{"formula": "La2YSbAs", "sg": "Pmc21", "xc": "PET-MAD-S 1.6 (machine-learned potential)", "formation energy from the elements [eV/atom]": -1.33}
{"formula": "AsBrSe", "sg": "P6_3mc, hexagonal", "xc": "HSE06+D3", "C33 [GPa]": 20.68, "C44 [GPa]": 5.19, "Poisson's ratio from the Hill-averaged bulk and shear moduli": 0.258}